First-principles data

Q: What does DFT-PBEsol give for the band of the O-H stretch of weakly hydrogen-bonded OH bonded to Si (the higher in wavenumber of 2 such; 2 modes per cell) at the reacting site before the step O-H* + Mo(NMe2)4 → O-Mo(NMe2)3* + HNMe2 on hydroxylated α-cristobalite SiO2(101) (single silanols, 4.9 OH/nm²) (1.6 nm² per periodic cell) (remark: not checked against measurements; rough, from few k-points)?
A: The infrared intensity (per cell, summed over both in-plane directions) is 790 km/mol.